{"formula": "nitrided SiO2 on the polar faces of 4H-SiC", "case": "Si atom (bonded to 3 O at 1.59 to 1.65 Å and 1 N at 1.72 Å; 3.5 Å from the defect's centre; 1.7 Å into the amorphous SiO2 from the interface at the Si face (0001) of 4H-SiC) at interstitial H (charge +1; 1.4 Å into the amorphous SiO2 from the interface at the Si face (0001) of 4H-SiC) in a stack", "xc": "PBEsol ΔSCF on HSE06 geometries", "remark": "atoms' shifts narrowly missed their lab check; one small model of the interface; the frozen core made Si's shifts 12% too large in test molecules", "core-level Si 2p binding-energy shift (relative to the same atom without the defect) [eV]": 0.45, "initial-state part of the Si 2p shift (relative to the same atom without the defect) [eV]": 0.48, "final-state (screening) part of the Si 2p shift (relative to the same atom without the defect) [eV]": -0.03}